Simulation summary

Y6Ga2Se9S3 (P1)
functional: MACE-MPA-0 (machine-learned potential)
energy of formation: -1.6 eV/atom

In2AsPS6 (Imm2)
functional: revTPSS
remark: doubtful: it includes the strain energy of another functional's geometry
energy of formation: -0.1 eV/atom